Simulation summary

crystal & symmetry & system & method & remark & result \\
\hline
Ga1 In1 O4 Zn1 & R3m, No. 160 & H interstitial defect (H$_\text{i}$) & HSE & a lower state may be missing & max. stable charge state q 1 e; minimum stable charge q$_{min}$ 0.00 e \\
cubic rocksalt (B1) Al$_{0.75}$Sc$_{0.25}$N with 8.33% indium substitution on the cation sublattice & - & relaxed lattice parameters and positions (zero stress), one Al$_{32}$Sc$_{12}$In$_{4}$N$_{48}$ SQS, no configurational averaging & GGA-PBEsol & not checked against measurements & unit-cell edge length a 4.228 Å \\
Mo2 N1 & I4$_{1}$/amd, No. 141 & free-standing 0.48 nm diameter [001] nanowire, 12 atoms per unit cell, composition Mo$_{8}$N$_{4}$ & r²SCAN & magnetic here, unlike the bulk, perhaps spuriously & DOS at E$_{F}$ 0.387 states/(eV atom) \\
3C-SiC & F-43m & Ir on Si's site, charge +1, no free-carrier scattering & PBEsol (partly with r2SCAN force constants) + T-matrix and Boltzmann transport & the same calculation in r2SCAN missed its lab check on dopants that give free carriers; the defect's scattering is probably a little low; from a small supercell, whose images affect the defect strongly & defect concentration giving Δκ$_{L}$/κ$_{L}$,0 = −10% at 300 K 1.8e+18 cm⁻³; defect concentration giving Δκ$_{L}$/κ$_{L}$,0 = −50% at 300 K 3.9e+19 cm⁻³ \\